Simulation summary

According to DD-r2SCANH with spin-orbit coupling, copper cadmium gallium telluride (CuCd2GaTe4) (I-4) has a DD-r²SCANH Eg(min. direct) − Eg(fundamental) of 0.00 eV.
At the DD-r2SCANH with spin-orbit coupling level, Ba2CaP2 (Ibam) shows a DD-r²SCANH Eg(min. direct) − Eg(fundamental) of 0.00 eV.